Calculated properties

We ran r2SCAN+DMFT at 600 K with a fixed double counting, paramagnetic on Cs3PdPb4 (space group Pmmn) and found that its band gap of the paramagnetic state from DMFT is 0.0 eV, its correlation-induced mass enhancement calculated with DMFT is 1.01, its linear specific-heat coefficient γ (DMFT, per f.u.) is 5.1 mJ/(mol K²), its largest single-axis instantaneous local moment from dynamical mean-field theory is 0.62 μ_B and its maximum persistent local moment μ_loc (one Cartesian component, paramagnetic DMFT) is 0.00 μ_B.
When Mo5O24Ti3Y2 (space group P1, no. 1) is calculated with r2SCAN+rVV10, the density is 4.46 g/cc and the cohesive energy of the solid is 6.27 eV atom⁻¹.